Calculated properties

Task: estimate the harmonic transition-state theory on r²SCAN+rVV10//rev-vdW-DF2 result for the SiH$_3$N(CH$_3$)$_2$* → SiH$_2$N(CH$_3$)$_2$* + H* step on a CoSi(100) slab with Co/Si termination and 0.6 iPr-dad per nm² already adsorbed (1.56 nm² cell, iPr-dad: 1,4-diisopropyl-1,4-diazabutadiene) (remark: the same calculation in rev-vdW-DF2 missed its lab check on clean surfaces' barriers; it may split as it lands; the slab's lower magnetic state isn't used; may be too fast, as any rise to the separated fragments isn't counted).
Answer: log10 of the forward rate constant in s⁻¹ at 200 °C 11.0, log10 of the forward rate constant in s⁻¹ at 300 °C 11.4 and log10 of the forward rate constant in s⁻¹ at 400 °C 11.7

Task: estimate the harmonic transition-state theory on r²SCAN+rVV10//rev-vdW-DF2 result for the reaction SiHC(CH3)(NCH3)2* → Me-amd* + SiH* on Ni(111) (Me-amd: N,N'-dimethylacetamidinate) (remark: the same calculation in rev-vdW-DF2 missed its lab check on barriers).
Answer: log10 of the forward rate constant in s⁻¹ at 200 °C 12.5, log10 of the forward rate constant in s⁻¹ at 300 °C 12.5, log10 of the forward rate constant in s⁻¹ at 400 °C 12.6 and log10 of the reverse rate constant in s⁻¹ at 300 °C, per site at unit coverages -1.3

Task: estimate the harmonic transition-state theory on rev-vdW-DF2 result for the reaction CH2C* → CHC* + H* on Ir(111) precovered with 3.9 N per nm² (1.03 nm² cell) (remark: this method missed its lab check on clean surfaces' barriers).
Answer: log10 of the forward rate constant in s⁻¹ at 200 °C -2.7, log10 of the forward rate constant in s⁻¹ at 300 °C 0.2, log10 of the forward rate constant in s⁻¹ at 400 °C 2.2 and log10 of the reverse rate constant in s⁻¹ at 300 °C, per site at unit coverages 6.1

Task: estimate the harmonic transition-state theory on optB88-vdW//rev-vdW-DF2 result for the reaction Cu(P(CH3)3)(acac)* → Cu(P(CH3)3)* + acac* on Al-terminated θ-CuAl2(001) precovered with 8.2 O per nm² (1.83 nm² cell, acac: acetylacetonate) (remark: the same calculation in rev-vdW-DF2 missed its lab check on clean surfaces' barriers; the surface itself rearranges; the layer rearranges into a lower form than its reference; it may split as it lands; the layer has a lower arrangement that the search missed; the saddle has no imaginary mode on a rigid slab; counts from the reactant's rearranged layer; the search may have missed a lower arrangement of the layer; the saddle is mainly another motion than the bond's breaking).
Answer: log10 of the forward rate constant in s⁻¹ at 200 °C 11.4, log10 of the forward rate constant in s⁻¹ at 300 °C 11.6 and log10 of the forward rate constant in s⁻¹ at 400 °C 11.7

Q: What does harmonic transition-state theory on optB88-vdW//rev-vdW-DF2 give for SiH$_2$I$_2$(ads) → SiHI$_2$(ads) + H(ads) on Si-terminated tetragonal WSi$_2$(112), CH-precovered at 6.4 nm⁻² (surface cell area 1.24 nm²) (remark: the same calculation in rev-vdW-DF2 missed its lab check on clean surfaces' barriers; the surface itself rearranges; the layer rearranges into a higher form than its reference, and a lower one may exist; the saddle is mainly another motion than the bond's breaking)?
A: The log10 of the forward rate constant in s⁻¹ at 200 °C is 5.6, the log10 of the forward rate constant in s⁻¹ at 300 °C is 6.7, the log10 of the forward rate constant in s⁻¹ at 400 °C is 7.5 and the log10 of the reverse rate constant in s⁻¹ at 300 °C, per site at unit coverages is -1.3.

Q: What does harmonic transition-state theory on RPBE//rev-vdW-DF2 give for the dissociation SiH$_2$Cl$_2$* → SiHCl$_2$* + H* on the mixed Ru/Si-terminated RuSi(110) surface (CsCl structure) precovered with 16.5 Ru atoms per nm² (surface cell area 0.97 nm²) (remark: the program warned about an electronic state; an adsorbed state may be short-lived; it may split as it lands; the surface itself rearranges; no saddle was found on the path; further bonds break past the saddle; the reactant is unbound in this method, so this means little)?
A: The log10 of the forward rate constant in s⁻¹ at 200 °C is 13.0, the log10 of the forward rate constant in s⁻¹ at 300 °C is 13.1 and the log10 of the forward rate constant in s⁻¹ at 400 °C is 13.1.

Q: What does harmonic transition-state theory on RPBE//rev-vdW-DF2 give for bond scission in SiFN(CH$_3$)$_2$* to give N(CH$_3$)$_2$* and SiF* on NiSi(010) with a mixed Ni–Si termination (axis convention b < a < c)?
A: The log10 of the forward rate constant in s⁻¹ at 200 °C is 11.3, the log10 of the forward rate constant in s⁻¹ at 300 °C is 11.7, the log10 of the forward rate constant in s⁻¹ at 400 °C is 11.9 and the log10 of the reverse rate constant in s⁻¹ at 300 °C, per site at unit coverages is 12.3.

Q: What does harmonic transition-state theory on r²SCAN+rVV10//rev-vdW-DF2 give for (CH3)2NNH2(ads) → N(CH3)2(ads) + NH2(ads) on Pt(111) (remark: the same calculation in rev-vdW-DF2 missed its lab check on barriers; no saddle was found on the path)?
A: The log10 of the forward rate constant in s⁻¹ at 200 °C is 8.9, the log10 of the forward rate constant in s⁻¹ at 300 °C is 10.0, the log10 of the forward rate constant in s⁻¹ at 400 °C is 10.7, the log10 of the reverse rate constant in s⁻¹ at 300 °C, per site at unit coverages is 5.4 and the base-10 logarithm of the reactive sticking coefficient at 300 °C is 0.0.

Q: What does harmonic transition-state theory on r²SCAN+rVV10//rev-vdW-DF2 give for CH$_3$CHCHC(a) → CH$_2$CHCHC(a) + H(a) on the Al-terminated (10-11) face of Ni$_2$Al$_3$ (remark: the same calculation in rev-vdW-DF2 missed its lab check on barriers)?
A: The log10 of the forward rate constant in s⁻¹ at 200 °C is 1.4, the log10 of the forward rate constant in s⁻¹ at 300 °C is 3.2, the log10 of the forward rate constant in s⁻¹ at 400 °C is 4.5 and the log10 of the reverse rate constant in s⁻¹ at 300 °C, per site at unit coverages is 0.0.

Task: estimate the harmonic transition-state theory on rev-vdW-DF2 result for the reaction SiF2* → SiF* + F* on Mo/Si-terminated tetragonal MoSi2(110) (remark: this method missed its lab check on barriers).
Answer: log10 of the forward rate constant in s⁻¹ at 200 °C 2.6, log10 of the forward rate constant in s⁻¹ at 300 °C 4.3, log10 of the forward rate constant in s⁻¹ at 400 °C 5.5, log10 of the reverse rate constant in s⁻¹ at 300 °C, per site at unit coverages 8.3 and base-10 logarithm of the reactive sticking coefficient at 300 °C 0.0

Q: What does harmonic transition-state theory on r²SCAN+rVV10//rev-vdW-DF2 give for the surface step RhCl(CO)$_2$* + H* → Rh(CO)$_2$* + HCl* on the Al/Rh-terminated RhAl(110) surface at a preadsorbed H coverage of 11.9 nm⁻² (surface cell area 1.01 nm²) (remark: the same calculation in rev-vdW-DF2 missed its lab check on clean surfaces' barriers; may be too fast, as any rise to the separated fragments isn't counted)?
A: The log10 of the forward reaction rate per site in s⁻¹ at unit coverages and 200 °C is -0.6, the log10 of the forward reaction rate per site in s⁻¹ at unit coverages and 300 °C is 1.9 and the log10 of the forward reaction rate per site in s⁻¹ at unit coverages and 400 °C is 3.7.

Task: estimate the harmonic transition-state theory on rev-vdW-DF2 result for RhCl(CO)$_2$* → RhCl(CO)* + CO* on Rh(211) with 7.5 CO/nm² preadsorbed (surface cell area 1.07 nm²) (remark: this method missed its lab check on clean surfaces' barriers; the saddle has no imaginary mode on a rigid slab; the saddle is mainly another motion than the bond's breaking; may be too fast, as any rise to the separated fragments isn't counted).
Answer: log10 of the forward rate constant in s⁻¹ at 200 °C 11.3, log10 of the forward rate constant in s⁻¹ at 300 °C 11.5 and log10 of the forward rate constant in s⁻¹ at 400 °C 11.6